ordered Mg0.375Cd0.625Se0.25Te0.75 [R3m, No. 160]; PBE; theoretical bandgap: 0.73 eV